Simulation summary

PBEsol run on Ge1 Te1, As_Te (2-fold site) in a sheet, site fraction 1/16 finished: unit-cell parameter a = 4.574 Å, b lattice parameter = 8.519 Å, thickness excluding van der Waals radii = 3.571 Å, average of the 2 shortest interatomic distances from the doping site = 2.466 Å, relative change in area per atom = -1.632 %
r2SCAN-L run on Hf4 Ti1 W1 (Amm2, #38) finished: DOS within ~0.4 eV of EF = 1.268 states/eV per atom, mixing energy relative to Ti5W and Hf5W in the Cmmm structure = 30.52 meV/atom
SevenNet-l3i5 (machine-learned potential) run on Ag5 Pd6 Sn1 (P2/m, #10), Ag_Pd^0 (next to 6 Ag, 4 Pd and 2 Sn), pure-element reservoirs, 24-atom supercell finished: E_f = 0.5 eV
PBEsol run on Ca2 O4 Pt1 (Pbam, #55) finished: Debye characteristic temperature from elastic data = 434.0 K
PBEsol run on N1 Ti1 Zr1 (Pmmn, #59), P_N, site fraction 1/8 finished: substitutional energy = 2.7 eV
HISS run on C1 N1 Nb1 Ti1 (I41md, #109), Sb_Nb, site fraction 1/8 finished: DOS within ~0.4 eV of EF = 0.232 states/eV per atom
HSE06 run on Al1 Ca1 N3 Si1 (P21, #4), (100) facet, 14.7-Å-thick slab finished: calculated Eg (direct) = 3.391 eV [experiment: bulk Al1 Ca1 N3 Si1 (orthorhombic, Cmc21): band gap 4.91 eV]
PBEsol+DMFT run on Nb1 Rh3 Ti2 (P4/mmm, #123) finished: largest long-lived d-shell local moment in the paramagnetic state = 0.157 μ_B, largest unscreened (instantaneous) d-shell local moment = 1.741 μ_B, quasiparticle mass enhancement factor m*/mb = 1.170
HSE06 run on Ga1 Ni1 Y1 (Pnma, #62), Ni_Y^0, pure-element reservoirs, 24-atom supercell (remark: doubtful: it includes the strain energy of another functional's geometry) finished: E_f = 2.3 eV
r²SCAN run on Ag1 Ca1 Sr1 (C2/m, #12), (010) facet, 8.7-Å-thick slab finished: calculated band-gap energy = 0.0 eV
PBEsol run on Be1 P2 Si1 (Pmn21, #31) (remark: doubtful: the gap is so narrow that the bands may be inverted) finished: electron effective mass m* = 0.33 mₑ
HSE06 run on Al1 Ba1 Cu2 (P63/mmc, #194), (10-10) facet, 3.7-Å-thick slab (remark: doubtful) finished: DOS within ~0.2 eV of EF = 0.720 states/eV per atom
PBEsol+DMFT run on Mn1 Pd6 Pt1 Rh1 (Cm, #8) (remark: not the ground state) finished: largest long-lived d-shell local moment in the paramagnetic state = 4.048 μ_B, largest unscreened (instantaneous) d-shell local moment = 4.136 μ_B
B1WC run on C2 Mg1 Mn1 O6 (R-3, #148), Mg_Mn^0, supercell of 40 atoms finished: calculated widest DOS gap near the Fermi level EF = 4.959 eV, calculated electronic gap between occupied and empty levels = 4.959 eV, net magnetic moment of the simulation cell (spin only) = 15 μ_B, maximum site-projected spin moment = 4.589 μ_B
r²SCAN run on Al1 Ga5 N3 P3 (Cm, #8), V_Ga^0 (next to 1 N), supercell of 36 atoms finished: maximum host-atom displacement = 0.563 Å
EV93 run on Hf1 S1 Se9 Sn4 (Cm, #8) finished: directionally averaged hole effective mass (harmonic mean) = 0.393 mₑ
PBEsol run on Co1 Fe5 Ge6 (P2/m, #10), Si_Ge (next to 2 Co and 4 Fe), site fraction 1/12 finished: DOS within ~0.4 eV of EF = 0.786 states/eV per atom, spin polarization near the Fermi level = -50.96 %, net magnetic moment of the simulation cell (spin only) = 11.73 μ_B, maximum site-projected spin moment = 1.429 μ_B
PBEsol run on Al1 Cu1 Pt1 Ti2 (Amm2, #38) finished: ΔEf = -0.5 eV/atom
PBEsol run on Cl3 Li6 N1 (P-3m1, #164) finished: Debye characteristic temperature from elastic data = 520.3 K
r2SCAN+rVV10 run on alpha-GeSe (Pnma, #62), S_Se, site fraction 1/16 finished: unit-cell parameter a = 10.97 Å, b lattice parameter = 3.781 Å, c-axis length = 4.558 Å, average of the 3 shortest interatomic distances from the doping site = 2.437 Å, relative change in volume per atom = -0.572 %
r²SCAN run on Be1 Cd3 S2 Te2 (R3m, #160) finished: unit-cell parameter a = 4.230 Å, c-axis length = 41.78 Å
r²SCAN run on Ca1 Si1 Zn1 (P63/mmc, #194), V_Zn^0, supercell of 24 atoms finished: DOS within ~0.4 eV of EF = 0.219 states/eV per atom
vdW-DF-C09 run on Ti2V4W3 (P-3m1), (10-11) surface, 10.2 Å film finished: DOS within ~0.2 eV of EF = 1.310 states/eV per atom, spin polarization near the Fermi level = 0.02 %, maximum site-projected spin moment = 1.862 μ_B
HSE06 run on Ac2 Mg1 O4 (I4/mmm, #139), (100) facet, 3.9-Å-thick slab finished: electron affinity = 1.3 eV
PET-OMat-S (machine-learned potential) run on La2AsBi (R-3m), (11-20) surface, 8.9 Å film finished: E_surf = 0.8 J m⁻²
MGGAC run on tetragonal zircon BiVO4 (I41/amd, #141), Hf_Bi, site fraction 1/6 finished: net magnetic moment of the simulation cell (spin only) = 0.994 μ_B, maximum site-projected spin moment = 0.432 μ_B
r2SCAN+SOC run on Mg3Ru3Ga2B (P-62m), neutral B-on-Ru antisite, 27-atom cell finished: DOS within ~0.4 eV of EF = 0.326 states/eV per atom
r2SCAN+rVV10 run on VMo2 (C2/m), (001) surface, 4.4 Å film finished: DOS within ~0.2 eV of EF = 1.339 states/eV per atom
HSE12 run on Ag2 Al2 S1 Te3 (P1, #1) finished: calculated band-gap energy = 2.4 eV
r²SCAN run on C3 Nb2 Ta2 (R-3m, #166), (11-20) facet, 7.8-Å-thick slab finished: E_surf = 3.4 J m⁻²
PBEsol run on CrMnCoSi (F-43m), (110) surface, 4.0 Å film (remark: doubtful) finished: magnetic moment = 0.3 μB/atom
HISS run on Al1 Hf4 P1 (I422, #97) finished: DOS within ~0.2 eV of EF = 0.267 states/eV per atom